Computed values

Task: estimate the r2SCAN+rVV10 result for Mg4Se3S [R3m].
Answer: density 3.03 g/cm³, energy above competing phases 39 meV/atom and cohesive energy 3.80 eV/atom

Q: What does r2SCAN give for NiAuSb₄ [P2₁/c]?
A: The density is 9.02 g/cm³, the energy above competing phases is 11 meV/atom, the cohesive energy is 3.16 eV/atom and the states at Fermi level is 0.49 per eV per atom.

In experiments on KSbS2 (C2/c), the density is 3.26 g/cm³ (monoclinic, X-ray density).
Q: What does r2SCAN+rVV10 give for KSbS₂ [C2/c]?
A: The density is 3.26 g/cm³, the energy above competing phases is -24 meV/atom and the cohesive energy is 3.34 eV/atom.

In the lab, Cu3AsS4 (enargite, Pmn21) shows a density of 4.37 g/cm³.
Q: What does r2SCAN give for Cu₃AsS₄ [P4̄3m]?
A: The density is 4.50 g/cm³, the energy above competing phases is 37 meV/atom, the cohesive energy is 3.57 eV/atom and the states at Fermi level is 0.24 per eV per atom.

Task: estimate the r2SCAN result for Sr₂P [Fd3̄m].
Answer: density 2.71 g/cm³, energy above competing phases 27 meV/atom, cohesive energy 3.36 eV/atom and states at Fermi level 0.07 per eV per atom

Task: estimate the r2SCAN+rVV10 result for BaBS₃ [P1].
Answer: density 3.24 g/cm³, energy above competing phases 53 meV/atom and cohesive energy 4.82 eV/atom

Task: estimate the r2SCAN result for Cd₂OS [I4̄2d].
Answer: density 5.59 g/cm³, energy above competing phases 72 meV/atom and cohesive energy 2.95 eV/atom

Q: What does r2SCAN+U give for Li5Fe7O12 [C2]?
A: The density is 4.70 g/cm³ and the energy above competing phases is 22 meV/atom.

Task: estimate the r2SCAN result for HfSb [P2₁3].
Answer: density 11.29 g/cm³, energy above competing phases 12 meV/atom, cohesive energy 5.07 eV/atom and states at Fermi level 0.40 per eV per atom

Task: estimate the r2SCAN result for BaLaGa₃O₇ [Cmm2].
Answer: density 5.49 g/cm³, energy above competing phases -7 meV/atom and cohesive energy 5.54 eV/atom

Task: estimate the PBEsol result for copper(II) metavanadate [P1̄].
Answer: density 3.81 g/cm³ and energy above competing phases -8 meV/atom

Task: estimate the r2SCAN result for Fe3Pt4Cu [P4/mmm].
Answer: density 15.22 g/cm³, energy above competing phases 22 meV/atom, cohesive energy 5.39 eV/atom and states at Fermi level 0.59 per eV per atom

Task: estimate the r2SCAN result for NaCaPt₄ [F4̄3m].
Answer: density 12.88 g/cm³, energy above competing phases -25 meV/atom, cohesive energy 5.10 eV/atom and states at Fermi level 0.31 per eV per atom

Measurements on SrTiO3 (Pm-3m) find a density of 5.13 g/cm³ (synthetic).
Task: estimate the r2SCAN+U result for tetragonal strontium titanium oxide [I4/mcm].
Answer: density 5.10 g/cm³ and energy above competing phases -47 meV/atom

Task: estimate the r2SCAN result for Ag2InF6 [P321].
Answer: density 5.40 g/cm³, energy above competing phases 27 meV/atom, cohesive energy 3.42 eV/atom and states at Fermi level 0.28 per eV per atom

Task: estimate the r2SCAN+rVV10 result for CuMg₂InSe₄ [Pmn2₁] (no spin).
Answer: density 4.49 g/cm³ and cohesive energy 3.62 eV/atom

Task: estimate the r2SCAN result for TiNb5C4 [C2/m].
Answer: density 7.24 g/cm³, energy above competing phases 46 meV/atom, cohesive energy 7.39 eV/atom and states at Fermi level 0.38 per eV per atom

Q: What does r2SCAN give for Cu2GeTe2Se [Cmc21]?
A: The density is 5.90 g/cm³, the energy above competing phases is 46 meV/atom and the cohesive energy is 3.27 eV/atom.

Q: What does r2SCAN give for Ti₂MoCu [P4/mmm]?
A: The density is 7.00 g/cm³, the energy above competing phases is 7 meV/atom and the states at Fermi level is 0.92 per eV per atom.

Task: estimate the rev-vdW-DF2 result for BiCuO₂ [P2₁/m].
Answer: density 7.71 g/cm³ and energy above competing phases 15 meV/atom

Task: estimate the r2SCAN result for Mg₂GeSiN₄ [Pmn2₁].
Answer: density 3.83 g/cm³, energy above competing phases 55 meV/atom and cohesive energy 4.89 eV/atom

Task: estimate the r2SCAN result for Cr₈O₂₁ [P1].
Answer: density 3.09 g/cm³, energy above competing phases 24 meV/atom and cohesive energy 4.84 eV/atom

Q: What does r2SCAN give for Nd₄HgS₂ [Cmcm]?
A: The density is 7.17 g/cm³, the energy above competing phases is 3 meV/atom and the states at Fermi level is 0.62 per eV per atom.

Task: estimate the r2SCAN result for Ba₃Pt₄As₄ [Immm].
Answer: density 9.42 g/cm³, energy above competing phases 56 meV/atom, cohesive energy 4.66 eV/atom and states at Fermi level 0.36 per eV per atom